Simulation summary

## rhombohedral Fe9Si(11-20) surface in R-3m
DFT (r2SCAN) results
electron work function: 4.79 eV

## NbNi3Se5 in P4/mmm
r2SCAN+rVV10 results
total magnetic moment per atom: 0.00 Bohr magnetons per atom